Calculated properties

Q: What does GGA-PBE give for monoclinic As$_{2}$B$_{3}$Ga$_{2}$N$_{3}$ [Cm] (at p = 4 GPa)?
A: The mean atomic volume is 11 A^3/atom.

Q: What does r²SCAN give for orthorhombic CdLaLiP$_{2}$ [Pmmm] (remark: doubtful)?
A: The average DOS within approximately ±0.2 eV of the Fermi level is 0.236 states/eV per atom.

Task: estimate the GGA-PBE result for cubic CCo$_{3}$Hg [Pm$\bar{3}$m].
Answer: magnetic moment per atom 0.2 Bohr magnetons per atom

Q: What does SevenNet-0 (machine-learned potential) give for tetragonal NbNiSi [P4$_{2}$/mmc]?
A: The energy per atom referenced to the F$\bar{4}$3m atomic arrangement is 172.5 meV atom⁻¹.

Task: estimate the PET-MAD-S 1.6 (machine-learned potential) result for rhombohedral Fe$_{2}$S$_{3}$ [R$\bar{3}$c] (+1.5% uniaxial strain parallel to [0001]).
Answer: strain-induced change in total energy 0.957 meV atom⁻¹ and uniaxial stress σ (positive in tension) 1.459 GPa

Q: What does PBEsol0 give for rhombohedral PbS$_{2}$Sn [R$\bar{3}$m] (+1.5% equibiaxial strain in (11$\bar{2}$0), other strain components zero) (remark: doubtful: the step to a band edge, which was taken from another method's bands, may not hold here)?
A: The calculated electronic band gap is 0.0 eV.
As measured, unstrained PbS2Sn (Pnma) has an optical gap of 1.05 eV.

Task: estimate the GGA-PBEsol result for tetragonal Al$_{4}$CoCu [P4/mmm] (at p = 2.5 GPa).
Answer: average DOS within approximately ±0.2 eV of the Fermi level 0.502 states/eV per atom

Q: What does GGA-PBEsol give for rhombohedral ordered Hg$_{0.8}$Zn$_{0.2}$Se [R3m] (-2% uniaxial strain parallel to [0001])?
A: The mean atomic volume is 27 A^3/atom.

Q: What does PBEsol+D3 give for hexagonal ordered GaSe$_{0.5}$S$_{0.5}$ [P$\bar{6}$m2]?
A: The mean atomic volume is 22 A^3/atom.

Q: What does rSCAN give for rhombohedral O$_{6}$Sr$_{3}$W [R$\bar{3}$] (remark: doubtful)?
A: The hole eff. mass (directional harmonic avg.) is 3.712 m₀.

Task: estimate the GGA-PBE result for hexagonal N$_{3}$TaW$_{2}$ [P$\bar{6}$m2].
Answer: average DOS within approximately ±0.2 eV of the Fermi level 0.420 states/eV per atom

Q: What does HSE give for SnO2 [P42/mnm] (on the lattice of WO2)?
A: The calculated electronic band gap is 3.4 eV.
Experimentally, unstrained SnO2 (P42/mnm) has a band gap of 3.5 eV (approximate).

Task: estimate the GGA-PBE result for MgSnP2 [R3m].
Answer: heat of formation -0.3 eV per atom

Q: What does EAM (force field) give for tetragonal CuTa [P4/nmm] (remark: doubtful: it relaxed to a cell whose proportions differ from the given one's by over 8%)?
A: The polycrystalline shear modulus in the Voigt-Reuss-Hill approximation is 30.29 GPa, the E$_{VRH}$ is 83.34 GPa, the C$_{11}$ is 116.9 GPa, the C$_{12}$ is 111.1 GPa, the C$_{13}$ is 101.9 GPa and the C$_{33}$ is 145.7 GPa.

Task: estimate the PBE+D3(BJ) result for trigonal ordered GaSe$_{0.75}$S$_{0.25}$ [P3m1] (ε$_{biax}$ = -2.4% in the (0001) plane).
Answer: mean atomic volume 23 A^3/atom

Q: What does SevenNet-0 (machine-learned potential) give for trigonal BCNb$_{4}$O$_{2}$ [P$\bar{3}$m1]?
A: The lowest zone-centre optic mode frequency (negative when imaginary) is 20.95 1/cm.